Computed values

tetragonal TaMo2W3 in P4/mmm, #123, lattice fixed to that of TaNb2W3 | r2SCAN | electrical resistivity at 300 K: 7 micro-ohm cm
rhombohedral La6FeRuBi2 in R3m, #160 | PBEsol | electronic density of states near the Fermi level (within about 0.4 eV): 0.803 states/eV per atom | highest Γ-point phonon frequency of the simulation cell: 204.4 cm^-1